With PBEsol+D3, we obtain for In2GaAl2Sb5 in I-4m2 a directionally averaged hole effective mass (harmonic mean) of 0.062 m_0.